Computed values

* substitutional W on an Zn site with added H near the amorphous Al2O3/amorphous InGaZn4O7 interface, 0.0 Å into the amorphous Al2O3 from interface 1: HISS (remark: one site in one model; shallow levels aren't counted; the passivant doesn't stay bonded at the defect; includes a wider rearrangement of the stack; its depth differs with its charge) energetically favored charge state with the Fermi level at the top of the valence band of amorphous InGaZn4O7 5 e, q(E_F = E_CBM), a-InGaZn4O7 2 e
* amorphous InGaZnO4 surface with 6.9 OH groups per nm², band of the W-O stretch of O bonded to Ga and W (mixed with the Ga-O stretch of O bonded to Ga and W; one mode per cell) at the reacting site after the step O-H* + WF6 → O-WF5* + HF, 1.2 nm² cell: rev-vdW-DF2 (remark: not checked against measurements; one small patch, and a learned potential made the glass; the product may have lower forms) per-cell infrared absorption intensity for light polarized normal to the surface 27 km/mol
* interstitial H at the coincidence interface of Si-terminated NiSi2(111) with O-terminated α-quartz SiO2(0001), one solute atom per 0.88 nm², matched at 7:4 surface cells, rotated by 19.1°, SiO2 strained by 2.4% and 2.4%: PBEsol (remark: not checked against measurements; an idealized interface, with no sites tried inside the SiO2; the partner has distorted) minimum segregation energy over all sites, referenced to an interstitial site in bulk NiSi2 (negative = attractive) -1.65 eV
* TS2 of H2O2-mediated oxidation of the Ga-P bond in the GaCl2(H2O)-PH2 cluster (GaP model) in aqueous solution, 3 further explicit waters, etchant at 1 mol/L, multistep oxidation; at this point: Ga-O forms and 3 H transfers: ωB97M-V/SMD//B3LYP-D4 Ga-P Wiberg bond order (bond to the leaving group) 0.60, q_IAO(central Ga) 0.87 e, IAO charge on the leaving P 0.30 e, Ga-O WBO (bond being formed) 0.39
* the reaction SiCl2F2* → SiClF2* + Cl* on Ni/Si-terminated NiSi(010) (axes b < a < c): optB88-vdW//rev-vdW-DF2 (remark: not checked against measurements) ΔE_r (each adsorbed species calculated separately) -1.02 eV
* Al(C2H5)F* → Al(C2H5)* + F* on the Al-terminated D0₂₃ ZrAl3(110) surface: rev-vdW-DF2 (remark: this method missed its lab check) forward barrier E_a,fwd, referenced to the adsorbed reactant 0.44 eV
* In-Ga-Zn oxide (amorphous, 4:2:3 metal atomic ratio), Zn atom (bonded to 4 O; to 5 O without the defect; 2.40 Å from the defect) at an O vacancy holding two H (charge 0; as two H on metals; the missing O was bonded to 1 In, 1 Ga and 2 Zn; nearest metals Ga at 1.6 Å, Zn at 1.9 Å, In at 2.5 Å, Zn at 2.7 Å and Zn at 3.4 Å): r2SCAN (remark: not checked against measurements; a learned potential made the glass; with the core hole its sign may differ) initial-state contribution to the Zn 1s binding energy shift from the average over Zn atoms in the defect-free film -0.30 eV, initial-state chemical shift of the Zn 1s XPS binding energy from the same atom's defect-free value -0.17 eV
* 4H-SiC(0001) with one OH on every top-layer Si atom, ordered monolayer of the silanetriol C6H8O3Si (O-H* + R-Si(OH)3 → O-Si(OH)2R* + H2O, R = phenyl), 4.07 molecules per nm², 2 per cell: BEEF-vdW on rev-vdW-DF2 geometries (remark: not checked against measurements; on the hexagonally stacked one of this polytype's two terraces; the silanes aren't cross-linked) reaction energy per molecule relative to the uncoated surface and gas-phase molecules (negative = favorable) 0.29 eV
* unstrained Si0.25Ge0.75(001) with an overlayer of SiO2, O atom (bonded to 2 Si at 1.62 Å with an angle of 124°; 3.3 Å from the defect's centre; 2.2 Å into the amorphous SiO2 from the interface) at a Ge dangling bond (backed by two Si and one Ge) with added F (charge 0; 0.6 Å into the Si0.25Ge0.75 from the interface) in a stack: HSE06 ΔSCF (remark: atoms' shifts narrowly missed their lab check; one small model of the interface; the alloy is an ordered stand-in) oxygen 1s binding energy minus its average over the interior of the amorphous SiO2 lacking the defect -0.55 eV
* wurtzite ZnO (P6_3mc, No. 186), palladium dopant on a zinc site, in its lowest form at each charge: HSE06 (remark: not checked against measurements) lowest of the three principal elastic dipole components, charge -1, Fermi level pinned to the VBM (positive = lattice dilation) 3.7 eV, middle eigenvalue of the elastic dipole tensor, charge state -1, E_F at the valence band maximum (positive for lattice expansion) 4.7 eV, maximum principal elastic dipole, charge -1, E_F − E_VBM = 0 (positive for expansion) 8.0 eV
* Si(100)-(2×1):F with one F per dimer atom, etch step (*Si)2(*SiF)Si• + SF4(g) → (*Si)2(*SiF)SiF + SF3(g) (the dangling bond taking F from SF4), 1.18 nm² cell: r²SCAN+rVV10 (remark: a structure isn't fully relaxed; its k-points omit Γ, so the gap may be too wide) E_HOMO − E_vac of the slab (after the step, any gaseous product desorbed) -6.77 eV, vacuum-aligned lowest unoccupied level of the product slab, free of gaseous products -5.34 eV
* clean Rh(100) surface after uptake of 0.9 F atoms/nm², reaction 1/2 F2(g) → F(surface), 1.15 nm² cell: r²SCAN+rVV10 (remark: this method missed its lab check; its electronic state is in doubt) cumulative average reaction energy up to this coverage, starting from zero -3.13 eV
* sinoite (Si2N2O), chromium dopant on a silicon site, charge -1, spin 3/2, about C1 symmetry, nucleus: Si with 1 O at 1.64 Å and 3 N at 1.69 to 1.74 Å, 2.99 Å from the atom with the most spin: DD-PBE0 on HSE06 geometries spin-up minus spin-down electron count in the atom's Voronoi cell 0.008 electrons
* α-PdCl2(110) surface, reaction Pd* + Cl* + Hhfac(g) → Pd(hfac)* + HCl(g) at a top Pd atom (originally bonded to 4 Cl), 1.55 nm² cell: RPBE//r²SCAN+rVV10 (remark: not checked against measurements) reaction energy for uptake of the ligand 1.05 eV
* hexagonal La2O3 (P-3m1), Pt migration by the interstitial mechanism, path: the lowest for long-range travel within one plane, charge +2: r2SCAN (remark: a rival form or path lies close; not checked against measurements) lowest principal value of the migration dipole tensor, P_saddle − ⟨P_ground⟩ with the ground state averaged over its orientations (positive when it dilates the lattice) -3.9 eV, intermediate principal value of the saddle-point elastic dipole tensor relative to the orientation-averaged ground state (positive = expansive) -2.3 eV, maximum eigenvalue of the elastic dipole difference P_saddle − ⟨P_gs⟩, with ⟨ ⟩ the average over orientations (positive = expansive) 11.2 eV
* near-interface O vacancy with added SH, for a-HfO2 on a-In2O3, 0.6 Å into the amorphous In2O3 from interface 1: HSE06 (remark: one site in one model; one charge is only metastable; the glass itself may hold the carrier; the passivant doesn't stay bonded at the defect; includes a wider rearrangement of the stack; its depth differs with its charge; this method missed its lab check) ε(+5/+4) − E_VBM, a-In2O3 2.28 eV
* α-Al2O3, arsenic dopant on an aluminum site, net spin 0 μB at charge -2 and 1 μB at charge -3: HISS + one-dimensional multiphonon theory with HSE06 coupling (remark: one charge is never the lowest (negative U); the carrier changes its orbital on the way; such values missed their lab check badly, and real capture can be far faster) direct NMP electron capture cross section, 300 K, charge state -2 6.6e-22 cm²
* NaCl-type MgO–ZnO superlattice with (111) orientation, 1 and 1 cation planes in turn, stress-free, space group R-3m, pseudocubic axes a ≤ b ≤ c, single domain at 0 K and fixed strain: PBEsol (remark: not checked against measurements; r2SCAN+rVV10 misses the rise in permittivity seen in real (Be,Mg)O films) effective dielectric permittivity across the layers for a field swing of ±1 MV/cm 14.6, induced dipole moment per unit volume perpendicular to the layers at 1 MV/cm 1.21 μC cm⁻², volumetric energy density on charging to 1 MV cm⁻¹ perpendicular to the layer planes 0.60 J/cm³
* N vacancy near the interface of Al0.5Ga0.5N strained in-plane to the GaN(0001) lattice, 6.1 Å into the GaN from interface 2, the N face, (000-1), of GaN against Al0.5Ga0.5N, at a site bonded to 4 Ga, Fermi level at the VBM of GaN, against N2 molecules: r2SCAN (remark: one site in one model; not checked against measurements) defect formation energy in charge state +3 2.00 eV, defect formation energy in charge state +2 1.94 eV, defect formation energy in charge state +1 1.83 eV, defect formation energy in charge state 0 4.26 eV, defect formation energy in charge state -1 6.84 eV
* Ir (Fm-3m), step along [001] on the (110) surface, unreconstructed, one layer high, from the vicinal (320) surface with terraces 6.8 Å wide: RPBE on rescaled PBEsol geometries (remark: the same calculation in r2SCAN+rVV10 missed its lab check) step energy per repeat unit along the edge 263 meV, step energy per unit length 67.8 meV/Å
* Ti5Si3 (P63/mcm), He migration by the interstitial mechanism, at the highest saddle for diffusion along [001], He next to 6 Ti: r2SCAN partial charge on helium from Bader analysis -0.14 e, He Bader volume 5.7 Å^3
* substitutional Ir at the Ta site 1.2 Å below the Si-terminated TaSi2(10-12) surface: rev-vdW-DF2 (remark: this method missed its lab check on pure metals) energy to replace one tantalum atom with iridium using the elemental solids as reservoirs 0.06 eV, E_segr from a like site at 4.2 Å depth to this site (negative if exothermic) -1.04 eV
* amorphous indium gallium oxide with an atomic In:Ga ratio of 3:1, Ga atom (bonded to 5 O at 1.88 to 2.04 Å), defect-free, quenched sample 6: HSE06 on r²SCAN geometries (remark: such values missed their lab check; a learned potential made the glass) ⁷¹Ga quadrupolar coupling constant C_Q 8.7 MHz
* baddeleyite-type HfO2, nitrogen dopant on an oxygen site paired with a scandium dopant on a hafnium site, charge -1, spin 1/2, on the O site with 4 Hf at a mean 2.20 Å, about C1 symmetry, nucleus: Hf with 6 O at 2.08 to 2.24 Å and 1 N at 2.19 Å, 2.19 Å from the atom with the most spin: HSE06 (remark: this charge is never the stable one; the isotropic part lacks core polarization) ¹⁷⁷Hf principal hyperfine coupling constant (smallest in magnitude) -17.5 MHz, ¹⁷⁷Hf principal hyperfine coupling constant (middle by magnitude) -18.1 MHz, ¹⁷⁷Hf A-tensor eigenvalue of largest magnitude -20.4 MHz